Zn₂GeO₄ (zinc orthogermanate) [Imma, no. 74] by hybrid DFT (HSE06) => ΔH_f -1.62 eV/atom
Cu₂GaAlSe₂S₂ [C2, no. 5] by B3LYP => ΔH_f -0.85 eV/atom
Zr₆CoAl₂ [P-62m, no. 189] by DFT (r2SCAN) => ΔH_f -0.33 eV/atom
Pt₃Cu₄Ag [Pmmm, no. 47] by DFT (r2SCAN) => ΔH_f -0.08 eV/atom
BaBiO₂(NO₃) [Cm, no. 8] by r2SCANh => ΔH_f -1.47 eV/atom
Chevrel-phase Mo₃Te₄ by r2SCAN+rVV10 => ΔH_f -0.29 eV/atom
Ga₂TeSe₂ [I4₁md, no. 109] by DFT (r2SCAN) => ΔH_f -0.62 eV/atom
AgTe₅ [Cmcm, no. 63] by r2SCAN+rVV10 => ΔH_f 0.00 eV/atom
ScGe₃Te₆ [P-1, no. 2] by r2SCAN+rVV10 => ΔH_f -0.37 eV/atom
BiScO₄ [P2/c, no. 13] by r2SCAN+rVV10 => ΔH_f -2.21 eV/atom
SrMnSb₂ [P4/nmm, no. 129] by DFT (r2SCAN) => ΔH_f -0.76 eV/atom
AgCd₂BS₄ [Pmn2₁, no. 31] by DFT (r2SCAN) => ΔH_f -0.57 eV/atom
AgCdGaS₃ [Cm, no. 8] by DFT (r2SCAN) => ΔH_f -0.66 eV/atom
As2Te2S [R-3m] by r2SCAN+rVV10 => ΔH_f -0.04 eV/atom
Sc₆VO₁₂ [R-3, no. 148] by DFT (r2SCAN) => ΔH_f -3.44 eV/atom
Ca₂PdPt₂ [Immm, no. 71] by DFT (r2SCAN) => ΔH_f -0.92 eV/atom
Pt2InGa [P21/m] by DFT (r2SCAN) => ΔH_f -0.68 eV/atom
orthorhombic CZGS by r2SCANh => ΔH_f -0.60 eV/atom
Hf5Sn2 [Cmcm] by r2SCAN+rVV10 => ΔH_f -0.32 eV/atom
Cd4Te3Se [I-42m] by r2SCAN+rVV10 => ΔH_f -0.56 eV/atom
LiTiO(AsO₄) (lithium titanyl arsenate) [Pnma, no. 62] by hybrid DFT (HSE06) => ΔH_f -2.24 eV/atom
ordered Ga₀.₅Al₁.₅O₃ [R3, no. 146] by r2SCAN+U => ΔH_f -3.08 eV/atom
BiClF₂ [Cmcm, no. 63] by r2SCAN+rVV10 => ΔH_f -2.18 eV/atom
Bi₂Te [P-3m1, no. 164] by rev-vdW-DF2 => ΔH_f -0.12 eV/atom